{"formula": "Nb2O5", "sg": "Cmmm", "xc": "LDA", "E_f [eV per atom]": -3.03, "experiment": "Nb2O5 (phase not stated): formation enthalpy -463.2 kcal/mol, or -2.869 eV/atom (298 K)"}
{"formula": "BiSbSeTe2", "sg": "R3m", "xc": "PBEsol+D3(BJ)", "remark": "without LO-TO splitting", "ω_max(Γ) [1/cm]": 179}
{"formula": "Li4Nb3O12Ta", "sg": "R3", "xc": "PBEsol", "harmonic average of the effective mass of holes over crystal directions [mₑ]": 2.182, "ΔH_mix relative to LiTaO3 (R3c) and LiNbO3 (R3c) [meV atom⁻¹]": 1.390}
{"formula": "TaCo2Cu", "sg": "P3m1", "xc": "PBE", "density of states within about 0.2 eV of the Fermi energy [states/eV per atom]": 0.931, "average Fermi velocity [10⁵ m/s]": 2.918, "electron spin polarization in an energy window around E_F [%]": -47.69, "largest atomic spin magnetic moment [μ_B]": 1.689}
{"formula": "SiSn", "sg": "P1", "xc": "MACE-MPA-0 (machine-learned potential)", "remark": "doubtful", "enthalpy of mixing ΔH_mix with respect to pure R-3 silicon and R-3 tin [meV atom⁻¹]": 143.2}
{"formula": "Ge7Sn", "sg": "P3m1", "case": "neutral O_i center, 32-site supercell, μ_Ge at the Ge-rich limit", "xc": "PBE", "remark": "doubtful: it includes the strain energy of another functional's geometry", "E_form [eV]": -1.27}
{"formula": "O4TiV", "sg": "Cmmm", "xc": "r2SCAN", "density of states within about 0.4 eV of the Fermi energy [states/eV per atom]": 0.385, "electron spin polarization in an energy window around E_F [%]": 99.42, "largest atomic spin magnetic moment [μ_B]": 0.795}
{"formula": "rock-salt CrN", "sg": "Fm-3m", "case": "(110) surface plane, slab thickness = 4.3 Å", "xc": "PBE", "remark": "not the ground state; doubtful: it includes the strain energy of another functional's geometry", "surface energy [J m⁻²]": 1.87}
{"formula": "palladosilicide (Pd2Si)", "xc": "PBE", "density of states within about 0.4 eV of the Fermi energy [states/eV per atom]": 0.214}
{"formula": "BiSn", "sg": "Imm2", "case": "neutral v_Sn center, in-plane strain: +2.4% biaxial, plane: (100), cell size: 32 atoms, μ_Sn at the Sn-rich limit", "xc": "PBEsol", "E_form [eV]": 0.70}
{"formula": "AlAs2In2P", "sg": "Cm", "case": "(010) surface plane, slab thickness = 8.3 Å", "xc": "LDA", "surface energy [J m⁻²]": 0.76}
{"formula": "CuI", "sg": "P3m1", "case": "two-dimensional (2D) nanosheet, number of layers: 1", "xc": "PBE+D3(BJ)", "valence band maximum below the vacuum level [eV]": 4.73, "experiment": "CuI (F-43m): ionisation energy 6 eV (photoemission threshold)"}
{"formula": "cubic Ag2O", "sg": "Pn-3m", "case": "(111) surface plane, slab thickness = 10.9 Å", "xc": "HSEsol", "conduction band minimum below the vacuum level [eV]": 4.36}
{"formula": "Ag2AuPd", "sg": "Pmm2", "case": "neutral v_Ag center (next to 6 Ag, 4 Au and 2 Pd), 32 atoms/cell", "xc": "PBEsol", "density of states within about 0.4 eV of the Fermi energy [states/eV per atom]": 0.339}
{"formula": "Co6Ir", "sg": "R-3", "case": "(10-11) surface plane, slab thickness = 12.5 Å", "xc": "PBEsol", "calculated E_g [eV]": 0.00}
{"formula": "Br3CaClSr", "sg": "R3m", "xc": "SCAN", "remark": "doubtful: it includes the strain energy of another functional's geometry", "ΔH_mix relative to SrCaCl4 (R-3m) and SrCaBr4 (R-3m) [meV atom⁻¹]": 13.02}